DFT results

Experiment gives Ba2GeO4 (orthorhombic, Pnma) a refractive index of 1.83 (at 589 nm, least principal value). Calculations on Ba2GeO4 [I4/mmm] with HSE06+BSE yield an exciton binding energy (lowest direct state) of 0.560 eV, a photon energy of the first optically allowed exciton resonance of 4.007 eV, a threshold energy for strong absorption (10 per micrometer) of 3.869 eV, an optical reflectance for 589 nm light of 12.89 % and a n at 589 nm of 2.120.